First-principles data

Ta$_{3}$TiSi$_{2}$ (space group No. 65), ion: Si, by: vacancy, directions: 1 by a learned potential (on structures that it relaxed and DFT didn't) => migration barrier for Si by vacancies along the easiest path, by a learned potential 1.39 eV